Calculated properties

r²SCAN molecular dynamics gives one impact of a neutral 50 eV Ar atom on Cl:Si0.5Ge0.5(100)-2×1 with one terminal Cl on each of the two atoms of every dimer (incident along the normal, aimed at a point 0.1 Å from the highest atom, which is Cl, on a line that passes 0.10 Å from Cl 2.0 Å above the top and 0.75 Å from Ge at the top, slab at 0 K) (remark: the slab is thin for this impact; one trajectory, not a mean) an Ar projectile depth at deepest penetration (from the topmost host atom, positive downward) of -2.94 Å.
r²SCAN molecular dynamics gives one impact of a neutral 25 eV Ar atom on hydroxylated monoclinic HfO2(-111), 2.3 terminal and 2.3 bridging OH groups per square nanometre, after 3.1 OH-to-chlorine exchanges per square nanometre (incident along the normal, on a line that passes 0.33 Å from Hf 1.4 Å below the top and 1.66 Å from O 0.9 Å below the top, slab at 0 K) (remark: one trajectory, not a mean) an Ar projectile depth at deepest penetration (from the topmost host atom, positive downward) of -0.11 Å, a projectile–Cl distance of closest approach of 3.14 Å, a projectile–H distance of closest approach of 2.96 Å, a projectile–Hf distance of closest approach of 1.58 Å, a projectile–O distance of closest approach of 2.07 Å and a maximum recoil energy Er,max of O slab atoms of 0.80 eV.
r²SCAN molecular dynamics gives one impact of a neutral 50 eV Ar atom on reconstructed β-Si3N4(0001) surface, free of adsorbates (incident at 55° from the normal, on a line that passes 0.82 Å from N 0.5 Å below the top and 1.53 Å from Si 1.9 Å below the top, slab at 0 K) (remark: one trajectory, not a mean) an Ar projectile depth at deepest penetration (from the topmost host atom, positive downward) of 0.50 Å, a projectile–N distance of closest approach of 1.55 Å, a projectile–Si distance of closest approach of 1.54 Å, a maximum recoil energy Er,max of Si slab atoms of 9.82 eV and a maximum recoil energy Er,max of N slab atoms of 7.62 eV.